{"formula": "Cu6PtNi", "sg": "P-6m2", "xc": "revTPSS", "average DOS within approximately ±0.4 eV of the Fermi level [states/eV per atom]": 0.583}
{"formula": "Ti4MoN5", "sg": "C2/m", "xc": "DFT (r2SCAN)", "average DOS within approximately ±0.4 eV of the Fermi level [states/eV per atom]": 0.390}
{"formula": "SrCaCu2O4", "sg": "I4/mmm", "case": "neutral strontium vacancy defect, supercell size: 32 atoms", "xc": "DFT-PBE", "average DOS within approximately ±0.4 eV of the Fermi level [states/eV per atom]": 0.370}
{"formula": "In4Sn3Pb", "sg": "I-42m", "xc": "optB88-vdW", "average DOS within approximately ±0.4 eV of the Fermi level [states/eV per atom]": 0.538}
{"formula": "HfPtSe4", "sg": "P-3m1", "case": "neutral platinum vacancy defect, supercell size: 24 atoms", "xc": "rev-vdW-DF2", "average DOS within approximately ±0.4 eV of the Fermi level [states/eV per atom]": 0.265}
{"formula": "B2 cobalt aluminide", "xc": "DFT-PBEsol", "remark": "doubtful", "average DOS within approximately ±0.4 eV of the Fermi level [states/eV per atom]": 0.447}
{"formula": "HfZrN2", "sg": "P-3m1", "xc": "DFT-PBEsol", "average DOS within approximately ±0.4 eV of the Fermi level [states/eV per atom]": 0.255}
{"formula": "HfTi4N5", "sg": "R-3m", "xc": "DFT-PBEsol", "average DOS within approximately ±0.4 eV of the Fermi level [states/eV per atom]": 0.395}
{"formula": "SbAs7", "sg": "Pm", "case": "silicon-for-arsenic substitution (site 7 of 7), 1 in every 28 substituted", "xc": "DFT (LDA)", "average DOS within approximately ±0.4 eV of the Fermi level [states/eV per atom]": 0.175}
{"formula": "C15 ZrFe2", "sg": "Fd-3m", "experimental value": "ordered moment = 1.56 μB (MgCu2 type, for Fe)", "xc": "DFT-PBE", "average DOS within approximately ±0.4 eV of the Fermi level [states/eV per atom]": 0.843, "spin polarization around the Fermi energy [%]": -12.95, "maximum atom-resolved spin moment [Bohr magnetons]": 1.793}
{"formula": "NbV3O8", "sg": "Pmm2", "case": "N substituting for O (site 1 of 6), 12.5% N", "xc": "DFT-PBEsol", "average DOS within approximately ±0.4 eV of the Fermi level [states/eV per atom]": 0.351, "spin polarization around the Fermi energy [%]": 19.60, "net spin magnetic moment per cell [Bohr magnetons]": 0.752, "maximum atom-resolved spin moment [Bohr magnetons]": 0.451}
{"formula": "TaNb2N3", "sg": "P-6m2", "case": "W substituting for Ta, 1 in 4", "xc": "DFT (r2SCAN)", "average DOS within approximately ±0.4 eV of the Fermi level [states/eV per atom]": 0.084}
{"formula": "TiTaAl4", "sg": "Amm2", "case": "germanium-for-aluminum substitution (site 3 of 4), 1 in every 24 substituted", "xc": "DFT (r2SCAN)", "average DOS within approximately ±0.4 eV of the Fermi level [states/eV per atom]": 0.419}
{"formula": "ThCr2Si2-type LaPd2As2", "case": "gold-for-palladium substitution, 1 in every 10 substituted", "xc": "DFT (r2SCAN)", "average DOS within approximately ±0.4 eV of the Fermi level [states/eV per atom]": 0.323}
{"formula": "Zr3Si", "sg": "P42/n", "xc": "DFT (LDA)", "average DOS within approximately ±0.4 eV of the Fermi level [states/eV per atom]": 1.014}
{"formula": "Ta2WMo2C5", "sg": "P3m1", "xc": "vdW-DF-cx", "average DOS within approximately ±0.4 eV of the Fermi level [states/eV per atom]": 0.412}